First-principles data

| Compound | Space group | Theory | Lowest zone-centre optic mode frequency (negative when imaginary) [cm⁻¹] |
|---|---|---|---|
| CaY2Au3 | P4/mmm | PBEsol | 44.44 |
| orthorhombic Ba₂S₃SeTi | Immm | PBEsol | -75.69 |
| trigonal Ag₂LaLiP₂ | P3̄m1 | PBEsol | 79.82 |
| trigonal Al₂C₂Ta₃Zr | P3m1 | MACE-MPA-0 (machine-learned potential) | 58.37 |